[PBEsol on rescaled r²SCAN geometries] copper (Cu) in Fm-3m, C_i-N_i defect pair, supercell with 108 lattice sites (remark: not checked against measurements): binding energy Eb in the most energetically favorable arrangement identified (positive values indicate attraction) = 0.122 eV